At the r²SCAN+rVV10 level, a copper adatom on rhodium (100) (remark: the program warned about an electronic state) shows a closest Rh separation at the diffusion saddle point (lowest-barrier hop) of 2.38 angstrom, an adatom height at the transition state of the easiest hop, relative to the clean surface's outermost atom of 1.92 angstrom, a Bader charge at the transition state for the most favourable hop of 0.17 e and an abs(ms) of the adatom from Hirshfeld partitioning, saddle point of the lowest-barrier hop of 0.00 μ_B.